θ-Al2O3 in C2/m (+0.8% uniaxial strain along [100]) was studied in DFT (r2SCAN), where its longest Al–neighbour distance in the first coordination sphere equals 1.996 Å and its mean transverse normal strain equals -0.221 %.

Al₃Pd₂Ba in P6/mmm was studied in DFT (LDA), where its formation energy equals -0.66 eV/atom.

Within MACE-MPA-0+D3(BJ) (machine-learned potential), Zr₃S₂Se₄ in P3m1 (remark: without LO-TO splitting) is found to have an ω_max(Γ) of 305 cm-1.

Within PET-MAD-S 1.6 (machine-learned potential), Au₂RbCsCl₂F₄ in Cm is found to have a lowest Γ-point phonon frequency excluding acoustic modes (imaginary reported as negative) of 36.24 cm-1.

Within hybrid DFT (HSE06), Au₃AgY₂Mg₂ in I4mm is found to have a formation energy of -0.63 eV/atom.

GaKTe₂ in I4/mcm was studied in DFT (r2SCAN) (remark: without LO-TO splitting), where its ω_max(Γ) equals 227 cm-1.

Within DFT (r2SCAN), ZnPd₂MgBa in I4̄m2 is found to have a cell volume per atom of 22.0 Å^3/atom.

RhIrW₂ in Cmmm was studied in DFT (PBEsol), where its cell volume per atom equals 14.6 Å^3/atom.

Within DFT (r2SCAN), Ge2CdS2Te in P3m1 is found to have a formation energy of -0.24 eV/atom.

Within DFT (PBEsol), TaRhBa₂O₆ in Fm3̄m is found to have a G_Hill of 99.93 GPa, a VRH-averaged elastic modulus E of 253.6 GPa, a c11 of 358.8 GPa, a c12 of 95.09 GPa and a c44 of 82.93 GPa.

Within DFT (PBEsol), CdZrPbO5 in P-1 is found to have a G_Hill of 42.19 GPa, a VRH-averaged elastic modulus E of 115.1 GPa, a polycrystalline Poisson's ratio ν (Hill average) of 0.364, an aggregate compressional wave velocity V_P of 5.177 km/s and a transverse wave speed c_T in a polycrystalline solid of 2.391 km/s.

Ga₅N₃As₂ in R3m (+2% equibiaxial strain in (101̄0)) was studied in PBEsol0, where its cell volume per atom equals 15.5 Å^3/atom.